crystal & system & method & remark & result \\
\hline
bare α-quartz SiO2(0001), closed by siloxane bridges & etch step (*O)2SiF2 + HF(g) + H2O(g) → (*O)SiF3 + *OH + H2O(g) (HF breaking the Si-O back bond, with H2O as the proton's relay; once the site has reacted with 2 HF), 1.44 nm² cell & HSE06-D3(BJ)//r2SCAN+rVV10 & not checked against measurements & co-adsorption energy of both molecules before reaction (negative if bound) -0.79 eV; reaction energy (from the separated reactants to the separated products) -0.24 eV; reaction energy (from the separated reactants to the separated products, at the best site found) -0.50 eV; reaction energy (from the separated reactants to the adsorbed products, before desorption) -0.84 eV \\
β-Si3N4(0001) with 6.0 Si-H and 6.0 NH per nm² & etch step (*N)2(*NH)SiH + HF(g) + HF(g) → (*N)2SiHF···*NH2 + HF(g) (HF adding across the Si-N back bond (to *NH), with a second HF as the proton's relay), 1.50 nm² cell & rev-vdW-DF2//r2SCAN+rVV10 & not checked against measurements & co-adsorption energy of both molecules before reaction (negative if bound) -0.98 eV; reaction energy (from the separated reactants to the separated products) 0.04 eV; reaction energy (from the separated reactants to the adsorbed products, before desorption) -0.50 eV; desorption energy of the gaseous product 0.53 eV \\